r²SCAN+SOC run on Co1 In2 Ni2 [P3m1] finished: net moment = 0.45 μB per atom
SevenNet-l3i5 (machine-learned potential) run on Ce1 O4 Sn1 [P4/mmm], biaxially strained by -1.5% in the (001) plane finished: energy relative to the unstrained cell = 7.584 meV/atom, mean in-plane stress, positive in tension = -6.482 GPa
r2SCAN meta-GGA run on C1 Ga1 O1 Y1 [P6₃mc] finished: hole mass (harmonic mean over directions) = 0.472 m_e
DFT (PBEsol) run on MgScGaS4 [Imma] finished: hole mass (harmonic mean over directions) = 0.425 m_e, shear modulus (Hill average) = 36.21 GPa, Young's modulus (Hill average) = 94.50 GPa, Poisson's ratio (Hill average) = 0.305, longitudinal speed of sound in a polycrystal = 6.350 km/s
PET-OMat-S (machine-learned potential) run on S3 Sr2 Y1 [P3̄m1] finished: volume = 25.1 Å³ per atom
DFT-LDA run on Al6 O12 W1 [R3̄], at a pressure of 6 GPa finished: mean electronic relative permittivity = 4.287, long-wavelength refractive index (mean over directions) = 2.071, birefringence (extraordinary less ordinary index) = -0.042
rSCAN run on O4 Sb1 V1 [I4₁/amd] finished: hole mass (harmonic mean over directions) = 0.468 m_e
PBEsol+SOC run on ZrTiPbN2 [Cmcm], on the lattice of ZrTiPbO2 finished: density of states within about 0.2 eV of the Fermi level = 0.389 states/eV per atom
r2SCAN meta-GGA run on Mo1 Ni3 [Pmmm] finished: density of states within about 0.2 eV of the Fermi level = 0.983 states/eV per atom, mean Fermi velocity = 3.052 10⁵ m/s, Drude plasma energy (mean over directions) = 5.381 eV, resistivity times mean free path, ρλ (mean over directions) = 7.312 10⁻¹⁶ Ω m², energy relative to the I4/mmm structure = 64.63 meV/atom
PET-OMAD-S (machine-learned potential) run on Ca1 Cu4 Si4 Sr1 [Cmmm] finished: shear modulus (Hill average) = 59.82 GPa, Young's modulus (Hill average) = 146.3 GPa, highest zone-centre vibration of the computed cell = 385.2 cm⁻¹, energy of mixing from SrCu2Si2 and CaCu2Si2 in the I4/mmm structure = 4.518 meV/atom, Poisson's ratio (Hill average) = 0.223, longitudinal speed of sound in a polycrystal = 5.771 km/s
DFT-LDA run on Al3NPSb [P3m1] (remark: doubtful) finished: density of states within about 0.2 eV of the Fermi level = 0.235 states/eV per atom
PET-OMat-S+D3(BJ) (machine-learned potential) run on Ag3 Na3 Sb2 [R3̄m] (remark: without LO-TO splitting) finished: top optical phonon = 228 cm⁻¹
DFT-LDA run on AlSeCl [P3m1] finished: calculated band gap = 3.34 eV
HSE12s run on As3 Sb1 Se2 Y6 [C2] finished: density of states within about 0.4 eV of the Fermi level = 0.255 states/eV per atom, energy of mixing from Y3Sb2Se and Y3As2Se in the Immm structure = 11.25 meV/atom
MS1 run on Ca1 In1 Ir1 La1 [Amm2] finished: energy of formation = -0.47 eV per atom
r2SCAN meta-GGA run on β-cristobalite SiO₂ [I4̄2d], biaxially strained by -0.8% in the (001) plane finished: energy relative to the unstrained cell = 0.508 meV/atom, mean in-plane stress, positive in tension = -0.327 GPa